Computed values

DFT-PBE gives the (1 0 1) surface plane of ditantalum silicide (I4/mcm) (film thickness 7.9 Å) a surface energy of 2.57 J/m². DFT-r2SCAN gives a neutral vanadium vacancy (Vac_V) in VPtSi (F-43m) (periodic cell with 24 atoms) (remark: doubtful) a density of states within about 0.4 eV of the Fermi level of 0.490 states/eV per atom, a spin polarisation near the Fermi level of 70.93 %, a net spin moment of the cell of 3 μB and a largest spin moment on one atom of 0.712 μB. DFT-r2SCAN gives the (0 1 0) surface plane of Hf2TiCN2 (Imm2) (film thickness 4.5 Å) a work function of 2.41 eV. DFT-PBEsol predicts that Pt3NiSi4 (Pm) has a volume of 14.1 Å³ per atom. LAK predicts that S substituting for N (site 5 of 8) in SnGe4SiN8 (Pm) (12.5% S) has a calculated widest gap near the Fermi level of 1.476 eV and a calculated gap between filled and empty levels of 0.000 eV. MACE-MPA-0 (machine-learned potential) gives the (1 1 0) surface plane of rock-salt terbium monoselenide (film thickness 4.1 Å) a surface energy of 0.71 J/m². DFT-HSE06 gives a neutral Ge vacancy (site 2 of 2) in SiGe2N4 (P21/m) (28-atom cell) a calculated widest gap near the Fermi level of 1.661 eV, a calculated gap between filled and empty levels of 0.957 eV, a net spin moment of the cell of 4 μB and a largest spin moment on one atom of 0.615 μB. DFT-PBE predicts that an In dopant on an Au site (InAu) (6-fold site) in Cs4Au7Sn2 (R-3m) (substitution level 1/14) has a density of states within about 0.4 eV of the Fermi level of 0.320 states/eV per atom. DFT-PBEsol gives the (1 0 0) surface plane of TiNiSi2 (Pmn21) (film thickness 7.6 Å) a work function of 4.35 eV. BLYP predicts that a slab cut parallel to the (10-10) plane of CaLi2 (ca. 11 Å thick, outermost calcium exchanged for barium) has a density of states within about 0.2 eV of the Fermi level of 0.844 states/eV per atom. DFT-PBEsol gives Cd6ZnHg3Se2Te8 (C2) a formation energy of -0.26 eV per atom. DFT-PBE gives NiCu5 (C2/m) a volume of 11.8 Å³ per atom.